First-principles data

With r2SCAN ΔSCF on r2SCAN+rVV10 geometries, we obtain for an Al atom (bonded to 3 Cl, and to F of the surface) of intact adsorbed AlCl3 on amorphous Al2O3 bearing 7.2 fluorine atoms per square nanometer (at a coverage of 0.90/nm²) (remark: not checked against measurements; one small patch, and a learned potential made the glass; the surface is metastable, as it has a lower form; a bond of the surface opens) a core-level Al 2p3/2 binding-energy shift (relative to Al bonded to 3 Cl in gaseous AlCl3) of -0.91 eV, an initial-state part of the Al 2p3/2 shift (relative to Al bonded to 3 Cl in gaseous AlCl3) of -0.17 eV and a final-state (screening) part of the Al 2p3/2 shift (relative to Al bonded to 3 Cl in gaseous AlCl3) of -0.74 eV.